compound, space group, system, theory, remark, result
amorphous TiO2 surface with an OH density of 4.1 nm⁻², -, "reaction [C4H9S]* + Ru(tmm)(CO)3 → [C4H9S]Ru(tmm)(CO)2* + CO (Ru(tmm)(CO)3 = tricarbonyl(trimethylenemethane)ruthenium) at a full inhibitor layer of butanethiol (bound by BuSH + OH* → C4H9S* + H2O; 2.7 per nm²), lateral cell area 1.46 nm², under 10 Pa of gas", transition-state theory on rev-vdW-DF2//r2SCAN+rVV10, "not checked against measurements; from a constrained structure, not a true saddle; one patch of a glass that a learned potential made; with estimated vibrations", Arrhenius activation energy of the reaction from the adsorbed state at 250 °C 1.41 eV; log10[k(250 °C)/s⁻¹] for the adsorbed precursor state reacting -0.8; log10 of the rate constant of the reverse reaction in s⁻¹ at 250 °C 10.2; log10 of the reactive sticking probability at 250 °C -13.2
otherwise clean GaN(10-10), -, "band of the antisymmetric Ga-N stretch of NH bonded to three Ga (mixed with the skeletal bend at NH bonded to three Ga; one mode per cell) at the reacting site before the step H* + H* → H2(g) (at two bonded surface atoms (Ga-H and N-H)), lateral cell size 1.3 nm²", r2SCAN+rVV10, "less sure, as it couples to atoms that were held", ω_harm 541 cm^-1
cubic yttrium(III) oxide, Ia-3, "magnesium interstitial migration, path: the lowest for long-range travel, charge +2", GGA-PBEsol, a rival form or path lies close; not checked against measurements, "activation volume for migration (positive when the barrier increases with pressure) -0.1 Å^3; lowest slope of migration energy vs. tensile biaxial strain in the (001) plane among hop orientations -29 meV/%; strain derivative of the migration barrier for biaxial strain in the (001) plane (tensile positive), maximum over orientations 28 meV/%; (∂E_m/∂ε)_min over orientations, uniaxial stress along [110], tension positive -55 meV/%; upper limit over orientations of the slope of hopping barrier versus tensile strain, uniaxial loading along [110] 65 meV/%"
InP (F-43m) at a substitutional Te doping level of 7.3×10²⁰ cm⁻³ (P-site dopant fraction x = 3.7%), -, "periodic dopant array, charge state q = 0, cell fixed to the undoped r2SCAN+rVV10 lattice, no SOC", TASK on r2SCAN geometries, the same calculation in HSE06 missed its lab check, calculated shift in bandgap energy from the undoped to the doped crystal (host-like band edges) -0.003 eV
Al(N(CH3)2)3* on Al-terminated RuAl(100), -, -, r2SCAN+rVV10//rev-vdW-DF2, the same calculation in rev-vdW-DF2 missed its lab check, "adsorption energy E_ads (negative = bound) -3.12 eV; E_f (vs. Al(s), CH4(g), NH3(g), H2(g)) 2.61 eV"
a-Si3N4 with 4.3 NH2/nm² and 4.3 NH/nm², -, "reaction N-H* + SiMe3(NEt2) → N-SiMe3* + HNEt2 (SiMe3(NEt2) = (diethylamino)trimethylsilane), lateral cell area: 1.16 nm²", r2SCAN+rVV10, its edge-sharing tetrahedra may be unusually reactive; one patch of a glass that a learned potential made; the slab has a lower form, "d_Si-N (new bond, product state) 1.75 Å"
gas-phase dissociation In(vinyl)2⁻ → In(vinyl) + C2H3⁻, -, -, ωB97M-V//ωB97X-D3(BJ), not checked against measurements, 0 K dissociation energy 2.29 eV
H-covered Ge(110), -, "reaction H(g) + H* → H2(g) (abstraction by a radical) at a surface Ge atom, 1.36 nm² cell", HSE06-D3(BJ)//r2SCAN+rVV10 with a CCSD(T) cluster correction, not checked against measurements, "E(separated products) − E(separated reactants) -1.43 eV; E(adsorbed products) − E(separated reactants), before desorption -1.47 eV; desorption energy of the gaseous product 0.04 eV"
reaction Mo(Cp)* → Mo(cyclo[CCHCHCHCH])* + H* on Mo/N-terminated β-Mo2N(001), -, -, r2SCAN+rVV10//rev-vdW-DF2, this method puts whole depositions too far uphill, "energy change of the surface reaction, each species adsorbed on its own 0.07 eV"
amorphous InGaZnO4 cooled from the melt at 270 K/ps, -, "O atom (bonded to 2 Ga and 1 Zn; to 1 In, 1 Ga and 1 Zn without the defect; 3.92 Å from the defect) at an O vacancy holding one H (charge +1; as H on metal; the missing O was bonded to 1 In, 1 Ga and 2 Zn; nearest metals Zn at 1.6 Å, In at 2.2 Å, Zn at 2.6 Å, Ga at 3.1 Å and In at 3.4 Å)", r²SCAN, "not checked against measurements; a learned potential made the glass; includes a lasting rearrangement of the glass; without the cell's charged background, about 0.2 eV higher per unit of positive charge; with the core hole its sign may differ", initial-state contribution to the O 1s binding energy shift from the average over O atoms in the defect-free film 0.31 eV; change in the atom's initial-state O 1s binding energy on introducing the defect 0.75 eV
complex between the products CH3OH and SiF(OSiH3)3 of the gas-phase reaction of HF with Si(OCH3)(OSiH3)3, -, singlet; second reactant: a molecular model of a methoxy group; surface modeled: silica, ωB97X-D3(BJ), -, H–F distance (bond broken in the reaction) 2.27 Å; Mayer bond order of the H–F bond broken in the reaction 0.00; Si–O distance (bond broken in the reaction) 3.01 Å; Mayer bond order of the Si–O bond broken in the reaction 0.03; H-O bond distance (bond that forms during the reaction) 0.96 Å; H-O MBO (bond formed on reaction) 0.96
bare Ru(0001) surface, -, "pentakis(dimethylamido)tantalum adsorbed on a full inhibitor layer of acetylacetone (enol) (bound by Hacac → C5H7O2* + ½ H2; 2.5 per nm²), less one molecule per cell,, lateral cell area: 1.57 nm²", optB88-vdW//r2SCAN+rVV10, not checked against measurements, energy change on adsorption of the intact molecule (negative if bound) -1.27 eV
conversion of the ring species cyclo[CH2CH2CH2CHCH]* to cyclo[CH2CH2CHCHCH]* with release of H* onto W(110), -, -, optB88-vdW//rev-vdW-DF2, the same calculation in rev-vdW-DF2 missed its lab check, activation barrier relative to the adsorbed reactant 0.46 eV; saddle-point energy with respect to the gaseous reactant -1.33 eV
"wurtzite GaN doped with Hf (18.8% of cation sites), charge-compensated by cation vacancies (6.25% of cation sites)", -, "fully relaxed Ga36Hf9N48 supercell, one special quasi-random structure", r²SCAN, not checked against measurements, static dielectric constant perpendicular to c at fixed strain 10.52; ε_33^S (static) 15.18
"atomic N adsorbed on aminated monoclinic HfO2(001), with 3.8 bridging NH2 and 3.8 bridging OH per nm²", -, coverage 0.95 per nm², r2SCAN+rVV10, "the surface is metastable, as it has a lower form; at best metastable, as a reacted form is lower in r2SCAN+rVV10; a bond of the surface opens", surface distortion energy 3.07 eV; interaction energy of the strained adsorbate and surface in the distortion/interaction analysis -4.64 eV; nonlocal dispersion contribution to the adsorption energy -0.12 eV; change in zero-point energy upon adsorption 0.11 eV; maximum harmonic frequency of the adsorbate 1186 cm^-1
4H-carborundum, P6_3mc, "interstitial titanium atom, 4H polytype, charge +1, spin 3/2, about C3v symmetry, nucleus: Ti with 6 C at 2.12 to 2.34 Å and 6 Si at 2.22 to 2.47 Å, part of the defect and with the most spin", HSE, not checked against measurements, e²qQ/h of ⁴⁷Ti 8.65 MHz; EFG asymmetry parameter η 0.00
amorphous GaZnO_x (Ga/Zn = 1/5), -, "O atom (bonded to 1 Ga and 2 Zn at 1.79 to 1.93 Å), sample 2, generated by quenching, no defect introduced", LAK on r2SCAN geometries, such values missed their lab check; a learned potential made the glass, ¹⁷O quadrupole coupling constant (C_Q) -3.41 MHz
Os (osmium), P6_3/mmc, "unsupported 3.02-nm-thick nanosheet with (0001) faces, made, 14-atomic-layer film with current flowing along [11-20] at 300 K", PBEsol on rescaled r2SCAN geometries, not checked against measurements, conductance per unit width in the ballistic limit (Fermi energy shifted by -0.2 eV) 49.3 G₀/nm; conductance per unit width in the ballistic limit (Fermi energy shifted by -0.1 eV) 47.8 G₀/nm; conductance per unit width in the ballistic limit (Fermi energy shifted by +0.1 eV) 49.1 G₀/nm; conductance per unit width in the ballistic limit (Fermi energy shifted by +0.2 eV) 50.5 G₀/nm
gas-phase reaction NbF4 → NbF3 + F, -, -, CCSD(T)//PBE0-D3(BJ), not checked against measurements; a ground state's spin is unsure, ΔH_r(T = 298 K) 549.8 kJ/mol
one Ti atom adsorbed on 2% biaxially tensile-strained free-standing pristine graphene, -, -, r2SCAN+rVV10, this method missed its lab check, "E_ads at the most favorable site, referenced to the isolated atom, positive for binding 1.71 eV; E_TS (through-sheet penetration, free atom = 0) 4.74 eV; adsorption energy at the most stable site relative to bulk Ti, negative if more stable than the bulk 3.16 eV; saddle-point energy for Ti permeation through the sheet, relative to bulk Ti 9.61 eV"
amorphous In-Ga-Zn oxide (In:Ga:Zn = 1:1:4), -, "O atom (bonded to 1 In, 1 Ga and 1 Zn; 2.95 Å from the defect) at an O vacancy holding one H (charge -1; as H on metal; the missing O was bonded to 1 In and 2 Zn; nearest metals Zn at 1.9 Å, Zn at 1.9 Å, In at 2.5 Å, Zn at 3.0 Å and Ga at 3.1 Å)", r²SCAN, "such values missed their lab check; a learned potential made the glass; metals trap two of the electrons, and in HSE06 such forms are almost never as stable as charge +1; includes a lasting rearrangement of the glass", ¹⁷O quadrupole coupling constant (C_Q) 5.34 MHz; EFG asymmetry parameter η 0.24
pristine Ir(111), -, "Al atom (bonded to 3 Cl, and to Ir of the surface) of intact adsorbed AlCl3, areal coverage of 0.98 per square nanometer", RPBE ΔSCF on r2SCAN+rVV10 geometries, not checked against measurements, Al 2p3/2 BE shift from Al with 3 bonded Cl neighbors in AlCl3 vapor (WF of the adsorbate-free surface added) -3.55 eV
OH-terminated amorphous SiO2 (4.1 OH nm⁻²), -, "C atom (in a molecule with no bond to the surface; bonded to 3 H and Ga; C-Ga 1.98 Å; one of 2 alike) of intact adsorbed GaMe3, areal coverage of 0.69 per square nanometer", HSE06 ΔSCF on r2SCAN+rVV10 geometries, "not checked against measurements; one small patch, and a learned potential made the glass; the surface is metastable, as it has a lower form", C 1s binding energy shift with respect to C bound to 3 H and one Ga in gaseous trimethylgallium -0.46 eV
otherwise H-saturated Si(110), -, "reaction GeCl2(g) → GeCl2* (addition to dangling bonds; the Ge atom bridges the two sites) at two bonded surface atoms (bare Si and bare Si), 1.25 nm² slab cell", HSE06-D3(BJ)//r2SCAN+rVV10 with a ωB97M-V cluster correction, not checked against measurements; one of the step's bonds has already formed, precursor-state adsorption energy before reaction (negative = bound) -0.78 eV
gaseous GeF2I2, -, name: difluorodiiodogermane, B2GP-PLYP-D3(BJ)//ωB97X-D3(BJ), -, IE_v 10.11 eV
1L-NbOBr2 in the NbOI2-type phase, -, "-2% biaxial strain, nonpolar reference structure in the polar cell", r²SCAN, not checked against measurements; it has no polar well, energy relative to the polar phase 0.05 meV per 8-atom cell
amorphous In-Ga-Zn-O (In:Ga:Zn = 1:1:2), -, "In atom (bonded to 6 O; 3.39 Å from the defect) at an O vacancy (charge 0; the missing O was bonded to 1 In, 1 Ga and 2 Zn; nearest metals Ga at 1.7 Å, Zn at 1.7 Å, In at 1.8 Å, Zn at 2.3 Å and In at 3.4 Å)", LAK on r2SCAN geometries, "such values missed their lab check, which had only other elements; a learned potential made the glass", ¹¹⁵In nuclear quadrupole coupling constant (C_Q) 358 MHz
surface reaction CO(ad) → C(ad) + O(ad) on Mo(110) with coadsorbed carbon at 8.9 atoms/nm², -, simulation cell of 1.12 nm² in the surface plane, rev-vdW-DF2, "this method missed its lab check on clean surfaces' barriers; the layer has a lower arrangement that the search missed; the surface itself rearranges; the layer rearranges into a higher form than its reference, and a lower one may exist; may include a further rebuilding of the surface; any barrier to entering the layer is left out", saddle-point energy with respect to the gaseous reactant -1.60 eV
Ni(CH2CHCH2)Cp adsorbed on Ni/Si-terminated NiSi(111), -, -, rev-vdW-DF2, this method missed its lab check on binding energies, "G_ads (harmonic), 10 Pa, 200 °C -0.48 eV; G_ads (harmonic), 10 Pa, 300 °C -0.19 eV; G_ads (harmonic), 10 Pa, 400 °C 0.10 eV"
the gas-phase dissociation Ga(MeCp)Me2⁺ → GaMe2 + MeCp⁺, -, -, ωB97M-V//ωB97X-D3(BJ), not checked against measurements; a ground state's spin is unsure, 0 K dissociation energy 3.47 eV
N-Ga3 dangling bond near the polar GaN/Si3N4 interfaces, -, "1.0 Å into the GaN from interface 2, the N face, (000-1), of GaN against Si3N4, total charge +1, reaction: N-H + H on an anion → bare N + H2", HSE, "one path at one site in one model; the bonds that change differ from those named; the end was held apart, and is no minimum; the H2 is bound to the site; a doubtful saddle; no saddle lies above both ends; more than one step, with one saddle converged; a lower spin state wasn't relaxed; not checked against measurements", E_TS − E_FS 0.00 eV
an Al dangling bond (backed by three N) near the interface of Si3N4 on the polar faces of Al0.25Ga0.75N, -, "0.7 Å into the Al0.25Ga0.75N from interface 1, the metal face, (0001), of Al0.25Ga0.75N against Si3N4", HSE, one site in one model; one charge is only metastable; this method failed its lab check on Si and SiC, "E_T,vert(-1→0) − E_V(Al0.25Ga0.75N) 3.36 eV; relaxation energy after the vertical transition from charge -1 to 0 0.65 eV; ΔQ = (Σ m_i ΔR_i²)^½ between charge states 0 and -1 1.6 amu^½ Å"